Calculated properties

[HSE06] GaAlN₂, thin (010)-oriented layer, about 8 Å thick, with B for the outermost Ga: electron affinity = 3.48 eV
[BEEF-vdW] Au₅Ag₆Ga, thin (001)-oriented layer, about 12 Å thick ({110} on the underlying tetragonal axes), with In for the outermost Ag (remark: doubtful): work function = 4.39 eV
[optB88-vdW] cubic Ta₂WRu [Fm3̄m], neutral ruthenium-on-tungsten antisite, 32-atom cell: density of states within about 0.4 eV of the Fermi level = 0.543 states/eV per atom
[BEEF-vdW] NbRh [P4/mmm], Pd substituting for Rh, 12.5% Pd: density of states within about 0.4 eV of the Fermi level = 0.863 states/eV per atom
[SOGGA11] tetragonal BaRhB [P4/nmm], substitutional palladium on the rhodium site, 1 in 8: density of states within about 0.4 eV of the Fermi level = 0.632 states/eV per atom
[PET-OMAD-S (machine-learned potential)] tetragonal Ag₇Cu [P4/mmm]: formation energy = 0.03 eV/atom
[PET-OMat-S (machine-learned potential)] tetragonal AlBN₂ [P4̄m2], (1 0 0) facet, 7.0 Å film: surface energy = 1.90 J/m2
[r²SCAN] tetragonal W₂Co [I4/mcm]: formation energy = 0.11 eV/atom
[PBEsol] tetragonal BaCdCr₂O₈ [I4̄m2]: volume = 15.2 Å³/atom
[r²SCAN+D3(BJ)] trigonal Au₂Zn₃ [P3̄m1], (0001) facet, 10.6 Å film (remark: doubtful): work function = 4.39 eV
[PBEsol+SOC] BaSrUNiO6 [F-43m] (remark: doubtful: the cell and its end members may not have kept one structure): energy of mixing from Ba2UNiO6 and Sr2UNiO6 in the Fm-3m structure = -32.86 meV/atom
[HSE06] rhombohedral BaNi₂P₂O₈ [R3̄], substitutional tin on the phosphorus site, 1 in 8 (remark: not the ground state; doubtful: it includes the strain energy of another functional's geometry): substitution energy = 7.68 eV
[LDA] rhombohedral Cs₃Rb₂CuSb₂ [R3̄m], (112̄0) facet, 12.5 Å film: electron affinity = 2.22 eV
[LDA] tetragonal ZrPdAg [P4/nmm]: density of states within about 0.4 eV of the Fermi level = 0.643 states/eV per atom
[LDA] YScO3 [Pnma], (001) surface, 8.1 Å film: ionization potential = 6.25 eV
[r²SCAN] trigonal palladium silicide (Pd₂Si) [P31m], substitutional cadmium on the palladium site (11-fold site), 1 in 18: density of states within about 0.4 eV of the Fermi level = 0.157 states/eV per atom